When thermal TiSi2 ALD on Si-terminated C49-TiSi2(021) (a < c < b) using TiBr4/SiH3N(CH3)2 cycles (doses: 10 Pa for 2 s then 100 Pa for 10 s, with 5 s purges) is calculated with a mean-field microkinetic model on r2SCAN+rVV10//rev-vdW-DF2 (worse than guessing on published processes) (remark: this model missed its lab check; some by-products' volatility is assumed; no growth of TiSi2, with solid SiC favoured; that may be false, as this functional puts deposition too far uphill), the net Si growth per cycle at 100 °C is 0.00 atoms/nm² and the net Ti growth per cycle at 100 °C is 0.00 atoms/nm².